| compound | symmetry | functional | remark | result |
|---|---|---|---|---|
| ordered W0.75Mo0.25Te0.5Se1.5 | P-6m2 | r²SCAN and r²SCAN+rVV10 | signs depend on the cell's orientation | Pockels coefficient r22 -0.07 pm/V |
| kaolinite Al2Si2O9H4 | - | r²SCAN and r²SCAN+rVV10 | signs depend on the cell's orientation | Pockels coefficient r33 -2.99 pm/V; Pockels coefficient r13 -0.34 pm/V; Pockels coefficient r52 -0.29 pm/V; Pockels coefficient r62 -0.21 pm/V; Pockels coefficient r53 0.19 pm/V; Pockels coefficient r63 -0.15 pm/V |
| SnCdNa2S4 | I-4 | r²SCAN and r²SCAN+rVV10 | signs depend on the cell's orientation | Pockels coefficient r41 -2.39 pm/V; Pockels coefficient r63 -2.12 pm/V; Pockels coefficient r13 0.34 pm/V; Pockels coefficient r51 0.17 pm/V |
| WMoS4 | Amm2 | r²SCAN and r²SCAN+rVV10 | signs depend on the cell's orientation | Pockels coefficient r13 -0.38 pm/V; Pockels coefficient r51 -0.38 pm/V; Pockels coefficient r33 0.32 pm/V; Pockels coefficient r23 0.30 pm/V; Pockels coefficient r42 0.11 pm/V |
| BaBeSiO4 | Cm | r2SCAN | signs depend on the cell's orientation | Pockels coefficient r33 -2.49 pm/V; Pockels coefficient r11 -2.36 pm/V; Pockels coefficient r31 2.18 pm/V; Pockels coefficient r42 1.89 pm/V; Pockels coefficient r62 1.51 pm/V; Pockels coefficient r51 1.50 pm/V |
| Ti3Sc4O12 | P1 | r2SCAN | signs depend on the cell's orientation | Pockels coefficient r11 -7.51 pm/V; Pockels coefficient r31 -3.78 pm/V; Pockels coefficient r21 -3.41 pm/V; Pockels coefficient r62 -3.00 pm/V; Pockels coefficient r12 2.67 pm/V; Pockels coefficient r33 2.27 pm/V |
| Na2MgSiO4 | Pc | r2SCAN | signs depend on the cell's orientation | Pockels coefficient r51 0.10 pm/V; Pockels coefficient r42 -0.10 pm/V; Pockels coefficient r33 0.08 pm/V; Pockels coefficient r13 0.04 pm/V |
| ZnAg2SiTe4 | I-4 | r²SCAN and r²SCAN+rVV10 | signs depend on the cell's orientation | Pockels coefficient r41 -5.58 pm/V; Pockels coefficient r63 -5.31 pm/V; Pockels coefficient r51 0.64 pm/V; Pockels coefficient r13 0.24 pm/V |
| RuTiTe | F-43m | r2SCAN | signs depend on the cell's orientation | Pockels coefficient r41 -0.99 pm/V |
| Ti2Zn2BaO7 | Imm2 | r2SCAN | signs depend on the cell's orientation | Pockels coefficient r51 13.0 pm/V; Pockels coefficient r42 7.03 pm/V; Pockels coefficient r23 4.38 pm/V; Pockels coefficient r13 4.06 pm/V; Pockels coefficient r33 -0.97 pm/V |
| SrGeN2 | I-42d | r2SCAN | signs depend on the cell's orientation | Pockels coefficient r63 -3.33 pm/V; Pockels coefficient r41 -2.59 pm/V |
| ordered Hg0.5Zn0.5S | P-4m2 | r2SCAN | signs depend on the cell's orientation | Pockels coefficient r51 11.2 pm/V; Pockels coefficient r13 4.65 pm/V |
| Ga3SiCN3 | Pm | r2SCAN | signs depend on the cell's orientation | Pockels coefficient r23 -0.44 pm/V; Pockels coefficient r42 -0.31 pm/V; Pockels coefficient r62 0.28 pm/V; Pockels coefficient r11 0.26 pm/V; Pockels coefficient r53 0.16 pm/V; Pockels coefficient r21 0.14 pm/V |
| V3LaO9 | C2221 | r2SCAN | signs depend on the cell's orientation | Pockels coefficient r41 2.46 pm/V; Pockels coefficient r52 2.20 pm/V; Pockels coefficient r63 1.88 pm/V |
| kesterite ZnAg2GeS4 | - | r2SCAN | signs depend on the cell's orientation | Pockels coefficient r41 -3.35 pm/V; Pockels coefficient r63 -3.19 pm/V; Pockels coefficient r51 0.20 pm/V; Pockels coefficient r13 -0.15 pm/V |
| CaGeS2 | Pmc21 | r2SCAN | signs depend on the cell's orientation | Pockels coefficient r33 7.66 pm/V; Pockels coefficient r51 4.51 pm/V; Pockels coefficient r23 4.09 pm/V; Pockels coefficient r42 1.24 pm/V; Pockels coefficient r13 0.27 pm/V |
| GaInZnSe2S2 | P1 | r2SCAN | signs depend on the cell's orientation | Pockels coefficient r32 -0.35 pm/V; Pockels coefficient r51 0.31 pm/V; Pockels coefficient r13 0.29 pm/V; Pockels coefficient r22 -0.28 pm/V; Pockels coefficient r12 0.23 pm/V; Pockels coefficient r21 0.22 pm/V |
| lanthanum dititanate | Cmc21 | r2SCAN | signs depend on the cell's orientation | Pockels coefficient r33 -16.6 pm/V; Pockels coefficient r51 -16.1 pm/V; Pockels coefficient r13 -11.9 pm/V; Pockels coefficient r23 -3.57 pm/V; Pockels coefficient r42 2.41 pm/V |
| POF | P21 | r²SCAN and r²SCAN+rVV10 | signs depend on the cell's orientation | Pockels coefficient r32 -5.11 pm/V; Pockels coefficient r43 -3.80 pm/V; Pockels coefficient r22 -3.59 pm/V; Pockels coefficient r52 2.18 pm/V; Pockels coefficient r63 1.53 pm/V; Pockels coefficient r41 1.23 pm/V |
| Cu2Ga2Te3S | C2 | r²SCAN and r²SCAN+rVV10 | signs depend on the cell's orientation | Pockels coefficient r61 2.67 pm/V; Pockels coefficient r22 -0.83 pm/V |
| Al11O15N | P1 | r2SCAN | signs depend on the cell's orientation | Pockels coefficient r31 0.01 pm/V; Pockels coefficient r63 -0.01 pm/V; Pockels coefficient r13 0.01 pm/V; Pockels coefficient r52 -0.01 pm/V; Pockels coefficient r23 0.00 pm/V; Pockels coefficient r41 0.00 pm/V |
| InYBa2Se5 | Cmc21 | r²SCAN and r²SCAN+rVV10 | signs depend on the cell's orientation | Pockels coefficient r51 2.51 pm/V; Pockels coefficient r13 2.46 pm/V; Pockels coefficient r23 -1.21 pm/V; Pockels coefficient r42 -1.09 pm/V; Pockels coefficient r33 -0.27 pm/V |
| lanthanum formate | R3m | r2SCAN | signs depend on the cell's orientation | Pockels coefficient r22 -3.05 pm/V; Pockels coefficient r51 -1.87 pm/V; Pockels coefficient r33 1.39 pm/V; Pockels coefficient r13 -0.56 pm/V |
| GaZn2AgSe4 | I-42m | r2SCAN | signs depend on the cell's orientation | Pockels coefficient r41 3.31 pm/V; Pockels coefficient r63 3.09 pm/V |